Simulation summary

- ZrSi2C3 (No. 44), +3% uniaxial strain along [010]: sX-LDA theoretical band gap 0.65 eV
- CdCu2SiSe2Te2 (No. 42): HSE06 theoretical band gap 1.16 eV
- MgCd3S4 (P-43m), -2.4% biaxial strain in the (001) plane, other dimensions held: PET-OMat-S (machine-learned potential) energy difference ΔE with respect to the unstrained lattice 11.04 meV per atom, direction-averaged in-plane stress σ_ip (positive for tension) -3.056 GPa
- MgZnO2 (P4/nmm), +1.5% uniaxial strain along [100]: r2SCAN V/N 9.6 A^3/atom
- NaK2N9 (No. 12): AM05 V/N 19.1 A^3/atom
- GaInRbCsO4 (No. 82), at 3 GPa: PBEsol (remark: without LO-TO splitting) highest-frequency Γ mode without LO–TO splitting 724 cm-1
- Cu4RhCa (No. 216): HSE06 average DOS within approximately ±0.2 eV of the Fermi level 0.281 states/eV per atom
- NaRbTe (No. 129): HSE06 theoretical minimum direct band gap 2.774 eV
- Co4LuY3C4 (No. 121): HSE06 (remark: doubtful) formation energy per atom -0.38 eV per atom
- rock-salt CdSe, -2% biaxial strain in the (001) plane: PBEsol mass density 7.310 g/cc, average nearest-neighbour interatomic distance 2.757 Å, shortest Cd–neighbor distance in the first coordination shell 2.757 Å, distance from cadmium to the furthest atom in its first coordination sphere 2.859 Å, out-of-plane strain normal to (001) 1.604 %; vs measured: unstrained CdSe (cadmoselite, wurtzite type, P63mc): density 5.66 g/cm³ (X-ray density)
- PbAg2SrS4 (No. 121), -0.75% uniaxial strain along [100]: r2SCAN (remark: without LO-TO splitting) highest-frequency Γ mode without LO–TO splitting 307 cm-1
- ZnLiZr2Sc8 (No. 139): vdW-DF-cx theoretical band gap 0.00 eV